r2SCAN+rVV10//rev-vdW-DF2 gives CH3NC(CH3)O adsorbed on the Ru (10-15) facet (remark: the same calculation in rev-vdW-DF2 missed its lab check) a ΔE_f [CH4(g)/NH3(g)/H2O(g)/H2(g) reference] of 1.30 eV.

RPBE//rev-vdW-DF2 predicts that cyclo[CH(O)CHCHCHCH]* on Rh(111) (remark: the same calculation in rev-vdW-DF2 missed its lab check) has a formation energy relative to H2O(g), CH4(g) and H2(g) of 7.11 eV.